Calculated properties

SrAl(BO3)F2 [P-62c], (0001) surface
functional: DFT-r2SCAN
specific surface energy: 0.78 J m⁻²

LiAsF6·3H2O [P6_3mc], (11-22) facet
functional: r2SCAN+rVV10
specific surface energy: 0.24 J m⁻²

AgAsO3 [R-3], (11-26) surface
functional: DFT-r2SCAN
specific surface energy: 0.53 J m⁻²

K2BaSnTe4 [I-42m], (110) facet
functional: DFT-r2SCAN
specific surface energy: 0.24 J m⁻²

MgAg3In3 [R-3], (10-10) facet
functional: DFT-r2SCAN
specific surface energy: 0.71 J m⁻²

Be2PbSiAs4 [I-4], (110) facet
functional: DFT-r2SCAN
specific surface energy: 0.77 J m⁻²

Bi4In2Se9 [P-3c1], (11-23) facet
functional: r2SCAN+rVV10
specific surface energy: 0.39 J m⁻²

TiMo7 [P4/mmm], (201) facet
functional: DFT-r2SCAN
specific surface energy: 3.21 J m⁻²